Simulation summary

When hexagonal B4 Y1 Zr1 (P6/mmm) is calculated with r2SCAN, for the best-conducting or the mean polarisation (remark: above a zero of ε1 at 1.35 eV that is too damped to count), the lowest plasmon resonance energy (max-conductivity or avg. polarization) is 19.50 eV.

When tetragonal B2 Nb2 Ta1 (P4/mbm) (wavelength: 633, thickness: 10) is calculated with r2SCAN, for the best-conducting or the mean polarisation (remark: above a zero of ε1 at 1.52 eV that is too damped to count), the lowest plasmon resonance energy (max-conductivity or avg. polarization) is 22.36 eV.

We ran r2SCAN, for the best-conducting or the mean polarisation on Zr6Cu7Zn16 (Fm-3m) (remark: above a zero of ε1 at 0.77 eV that is too damped to count) and found that its lowest plasmon resonance energy (max-conductivity or avg. polarization) is 14.76 eV.

We ran r2SCAN, for the best-conducting or the mean polarisation on orthorhombic Cd9 La11 Ru4 (Cmmm) and found that its lowest plasmon resonance energy (max-conductivity or avg. polarization) is 11.48 eV.